{"formula": "the gas-phase dissociation SiH2(OEt) → SiH2 + OEt", "xc": "r2SCAN-D4//ωB97X-D3(BJ)", "remark": "not checked against measurements; a structure keeps a stray imaginary mode", "bond dissociation energy at 0 K [eV]": 3.82}